Calculated properties

Compound	System	Theory	Remark	Result
gas-phase reaction VBr → V + Br	-	ωB97M(2)//PBE0-D3(BJ)	a ground state's spin is unsure	bond dissociation enthalpy, ΔH_298 357.0 kJ/mol
amorphous multicomponent oxide with In, Ga and Zn cations in a mole ratio of 3:1:2	Ga atom (bonded to 4 O and 1 H; to 5 O without the defect; 2.16 Å from the defect) at interstitial H (charge -1; as H on metal; nearest metals In at 1.8 Å, Ga at 2.2 Å, Zn at 2.3 Å, In at 3.1 Å and In at 3.3 Å)	LAK on r2SCAN geometries	such values missed their lab check; a learned potential made the glass; usually not the lowest form at this charge	⁷¹Ga C_Q 19.9 MHz
isolated Ti adatom on free-standing single-layer antimonene (β phase)	-	r2SCAN+rVV10 with spin–orbit coupling	such values missed their lab check	(+/0) donor level above the valence band 0.05 eV; (+/0) donor level below the conduction band 1.18 eV; absolute (+1/0) transition level (vacuum level = 0) -4.75 eV; (0/-) acceptor level above the valence band 0.92 eV; (0/-) acceptor level below the conduction band 0.32 eV; absolute (0/-1) transition level (vacuum level = 0) -3.89 eV
O vacancy in amorphous In–Ga–Zn–O with a cation ratio In:Ga:Zn of 10:1:1	model 2 (177 atoms/cell), Fermi level at E_C, reservoir ½O₂	HISS	a learned potential made the glass; not checked against measurements; the highest saddle's energy is only estimated	formation energy of the most stable site plus percolation barrier for migration, charge +2 3.39 eV